Calculated properties

| Formula | Theory | Remark | 0 K bond dissociation energy [eV] |
|---|---|---|---|
| reaction Mo(SiH3)F5(g) → Mo(SiH3)F4(g) + F(g) | ωB97M-V//ωB97X-D3(BJ) | not checked against measurements | 3.48 |